We ran DFT (LDA) on Cu2SiSe3 (Cc) (remark: doubtful: it includes the strain energy of another functional's geometry) and found that its E_f is -0.26 eV atom⁻¹. We ran AM05 on LaPt2Ge2 (I4/mmm) (remark: doubtful: it includes the strain energy of another functional's geometry) and found that its E_f is -0.88 eV atom⁻¹. When TaNi3 (P21/m) is calculated with OFR2 (remark: doubtful: it includes the strain energy of another functional's geometry), the E_f is -0.36 eV atom⁻¹. When Pt2PdAsTe (P2_1/m) is calculated with rMS-RPBEl, the E_f is -0.27 eV atom⁻¹.